isolated slab with 3 metal-atom layers built from bulk P21/c HfO₂ in the (1̄11) orientation, H₂O adsorbed on both faces, 4 per 44 Å² on each | HSE06 on r²SCAN+rVV10 geometries (remark: not checked against measurements; some molecules are loosely bound and turn easily; sensitive to the arrangement of H) | magnitude of the difference between its faces' vacuum levels: 0.04 eV | change in ionisation energy from the bare film (from the bulk band edge, mean of both faces): -1.80 eV
slab model of the tetragonal ZrO₂ (112) surface (P42/nmc, free-standing, 8 cation layers), indexing cell 3.6 Å × 3.6 Å × 5.2 Å, H₂O uptake of 5 per 37 Å² per side | LDA on r²SCAN+rVV10 geometries (remark: not checked against measurements; it may have no barrier to the lower form; some molecules are loosely bound and turn easily; sensitive to the arrangement of H; only metastable) | magnitude of the difference between its faces' vacuum levels: 0.01 eV